DFT results

Task: estimate the GGA-PBEsol result for the band of the bend of OH bonded to Si (mixed with the Si-O stretch of OH bonded to Si; the higher in wavenumber of 2 such; one mode per cell) at the reacting site after the step O-H* + SiH2I2 → O-SiH2I* + HI on α-cristobalite SiO2(101) surface with 4.9 single silanol groups per nm² (cell area 1.6 nm²) (remark: not checked against measurements; the product may have lower forms; rough, from few k-points).
Answer: in-plane infrared intensity Ix + Iy per cell 95 km/mol

Q: What does GGA-PBEsol give for the band of the rock of CH3 bonded to Al (the 3rd highest in wavenumber of 3 such; one mode per cell) at the reacting site after the step Si-H* + AlMe3 → Si-AlMe2* + CH4 on H-passivated Si(100)-2×1 surface made up of H–Si–Si–H dimers (cell area 1.2 nm²) (remark: not checked against measurements; the product may have lower forms; rough, from few k-points)?
A: The in-plane infrared intensity Ix + Iy per cell is 0.5 km/mol.

Q: What does r2SCAN+rVV10 give for the band of the N-H stretch of weakly hydrogen-bonded NH bonded to two Si (one mode per cell) at the reacting site before the step N-MoF5* + N2H4 → N-MoF4(NHNH2)* + HF (earlier: MoF6 binds at N-H and loses F as HF; one surface proton had also moved) on β-Si3N4(0001) with 6.0 NH2 and 6.0 NH per nm² (1.5 nm² cell) (remark: not checked against measurements)?
A: The IR band intensity per simulation cell (electric field along the surface normal) is 13 km/mol.